Compound; Space group; Functional; Volume [Å3/atom]
Al2 Ga1 In1 Sb4; P4̄m2; r²SCAN; 30.7